formula, case, method, remark, reactive adsorption energy from the gas (negative if exothermic) [eV]
"trisilylamine adsorbed on Ge(100)-(2×1), with one OH and one H on each dimer, and every OH on the same side of the row", "coverage 0.78 per nm², reacted: split into Si3NOH9 (with OH from the surface, unbound) and H (on Ge), 1 Si-H bond opened", r2SCAN+rVV10, not checked against measurements; other products may be lower, -1.61
"SiHMe3 adsorbed on fluorinated rutile TiO2(110), with 5.2 terminal F and 5.2 bridging F per nm²", "coverage 0.87 per nm², reacted: split into SiC2H6F2 (with F2 from the surface, unbound) and CH4 (unbound), 1 Si-H and 1 Si-C bonds opened and 1 C-H bond formed", RPBE-D3//r2SCAN+rVV10, "not checked against measurements; electrons probably enter the slab's conduction band, so it's sensitive to the cell and method; depends on the slab's thickness; the surface is metastable, as it has a lower form; other products may be lower", -3.31
SiMe3Cl adsorbed on bare β-Si3N4(10-10), "coverage 0.76 per nm², reacted: split into SiC3H9 (on N) and Cl (on Si), 1 Si-Cl bond opened", RPBE-D3//r2SCAN+rVV10, not checked against measurements; other products may be lower, -3.57
"hexafluoroacetylacetone (enol) adsorbed on aminated monoclinic HfO2(001), with 3.8 bridging NH2 and 3.8 bridging OH per nm²", "coverage 0.95 per nm², reacted: split into C5HO2F6 (on Hf) and H (on O), 1 O-H bond opened", r2SCAN+rVV10, "not checked against measurements; the surface is metastable, as it has a lower form; other products may be lower", -1.52
tetrakis(dimethylamino)tin(IV) adsorbed on clean copper(100), "coverage 0.99 per nm², reacted: split into SnC6H18N3 (on Cu) and C2H6N (on Cu), 1 Sn-N bond opened", vdW-DF2, the same calculation in r2SCAN+rVV10 missed its lab check; other products may be lower, -2.25
clean ZrN(100) with adsorbed HBr, "coverage 0.73 per nm², reacted: split into Br (on Zr) and H (on Zr), 1 Br-H bond opened", RPBE, the same calculation in r2SCAN+rVV10 missed its lab check; the program warned about an electronic state, -2.11
"SiH3(NMe2) adsorbed on fluorinated rutile SnO2(110), with 4.7 terminal F and 4.7 bridging F per nm²", "coverage 0.78 per nm², reacted: its Si on 2 F, rearranged, and in the adsorbate 1 Si-H bond opened and 1 N-H bond formed", RPBE-D3//r2SCAN+rVV10, "not checked against measurements; electrons probably enter the slab's conduction band, so it's sensitive to the cell and method; depends on the slab's thickness; other products may be lower", -3.32
"WCl₅ on O-precovered W(110) (half monolayer, threefold hollows, 2×1 periodicity)", "coverage 0.88 per nm², reacted: split into WCl4 (on O and W) and Cl (on W), 1 W-Cl bond opened", vdW-DF2, not checked against measurements; other products may be lower, -1.83
ClF₃ on the bare tantalum (110) surface, "coverage 0.81 per nm², reacted: split into Cl (on Ta) and 3 × F (on Ta), 3 Cl-F bonds opened", rev-vdW-DF2, the same calculation in r2SCAN+rVV10 missed its lab check, -14.78
CF₂ adsorbed on Br-terminated Si(100)-(2×1) with one Br per dimer atom, "coverage 0.85 per nm², reacted: its C on 2 Si, inserted into a surface bond, and in the surface 1 Si-Si bond opened", ωB97M-V//r2SCAN+rVV10, not checked against measurements; other products may be lower, -1.65
O₃ on clean monoclinic ZrO₂(001), "coverage 0.93 per nm², reacted: split into O2 (on Zr) and O (on O and Zr), 1 O-O bond opened", RPBE-D3//r2SCAN+rVV10, "the surface is metastable, as it has a lower form; other products may be lower", -1.18
Cl₂ on the clean bixbyite Y₂O₃(111) surface, "coverage 0.52 per nm², reacted: split into Cl (on O) and Cl (on Y), 1 Cl-Cl bond opened", ωB97M-V//r2SCAN+rVV10, not checked against measurements; other products may be lower, -2.95